Crystal, Symmetry, System, Method, Remark, IP [eV], experiment
InGaNAs(11-20) surface, P3m1, 7.2 Å thick film, RPBE, -, 4.5, -
In2AlPAs2, Cm, "(010) surface, 4.1 Å film", GGA-PBE, -, 5.3, -
Sn2CGe(11-20) surface, R3m, 7.9 Å thick film, GGA-PBEsol, -, 4.2, -
Sc2InN3 (scandium indium nitride), I4/mmm, "(110) face, 4.5 Å thick film", vdW-DF-cx, -, 4.0, -
GaAl2Bi3, Imm2, "(010) surface, 13.5 Å film", r2SCAN meta-GGA, -, 4.4, -
SbGa2P2As(100) surface, Imm2, 5.9 Å thick film, GGA-PBE, -, 5.1, -
zinc-blende AlP, F-43m, "(110) surface, 13.5 Å film", HSE06 hybrid DFT, -, 6.2, -
periclase (magnesia), -, "(110) face, 10.4 Å thick film", r2SCAN meta-GGA, -, 4.8, MgO (Fm-3m): ionisation energy = 9.1 eV (UPS)
boron nitride (BN), P-6m2, "2D slab, layer count 3", DFT-LDA, -, 6.0, -
Hf3S5Se, R3, "2D slab, layer count 2", HSE06@PBE, -, 6.7, -
GeS2, P42/nmc, "sheet, 4 layers", DFT-LDA, -, 5.4, -
PbSn3O4 (lead tin oxide), Pmm2, "2D slab, layer count 2", DFT-LDA, doubtful, 5.2, -
InGaTe5 (indium gallium telluride), I-4, "(100) face, 4.0 Å thick film", DFT-LDA, doubtful: the cell's symmetry or starting geometry may have kept it from a lower structure, 5.1, -
Cu3In2AlO6 (copper indium aluminum oxide), C2/m, "(100) face, 21.1 Å thick film", GGA-PBEsol, -, 5.7, -
InScO3 (indium scandium oxide), C2/m, "(100) face, 11.5 Å thick film", BLYP, -, 6.0, -
K4NaCl5 (potassium sodium chloride), R-3m, "(11-20) face, 4.4 Å thick film", GGA-PBE, -, 6.1, -